DFT results

Calculations on triclinic ordered Mg0.5Cd0.5GeP1.5As0.5 (P1) (+3% [010] uniaxial strain) with PET-OMAD-S (machine-learned potential) yield an energy relative to the unstrained cell of 3.841 meV/atom and a uniaxial stress, positive in tension of 1.827 GPa.